Simulation summary

When MgZnSiGeP4 (I-4, no. 82) is calculated with DFT (r2SCAN), the calculated E_g is 1.6 eV.

We ran hybrid DFT (HSE06) on the (110) face of TiNb2Mo (Fm-3m, no. 225) (6.8-Å-thick slab) and found that its calculated E_g is 0.0 eV.

We ran DFT-LDA on ZrS2I2 (P-1) and found that its calculated E_g is 1.1 eV.

When the (111) face of Rb2ZrBr6 (Fm-3m, no. 225) (12.3-Å-thick slab) is calculated with evGW0@r2SCAN, the calculated E_g is 6.2 eV.

We ran DFT-LDA on the (11-20) face of KInSbH (R3m, no. 160) (11.3-Å-thick slab) and found that its calculated E_g is 1.1 eV.

We ran HSE06+D3(BJ) on Se3S5 (P1, no. 1) and found that its calculated E_g is 2.4 eV.

When the (010) surface of Fr4RbBr5 (Immm) (10.9 Å film) is calculated with hybrid DFT (HSE06), the calculated E_g is 4.9 eV.

When a sheet of MoReS3Se (Cm) (1 layer) is calculated with optB88-vdW, the calculated E_g is 0.0 eV.

We ran PBEsol+DMFT on the (10-10) face of ordered TaW4.5Mo0.5 (P-3m1, no. 164) (3.9-Å-thick slab) and found that its calculated E_g is 0.0 eV.

When the (10-10) face of TaCo (P63/mmc, no. 194) (8.6-Å-thick slab) is calculated with hybrid DFT (HSE06), the calculated E_g is 0.0 eV.

We ran DFT (PBEsol) on Cs4Ag2PAs (Amm2, no. 38) and found that its calculated E_g is 0.9 eV.

We ran HISS on a film, in (10-10) orientation, of Zr6PdSe2 (slab thickness of about 13 Å, indexed in the ordered cell, Zr atoms nearest the surface replaced with Sn) and found that its calculated E_g is 0.0 eV.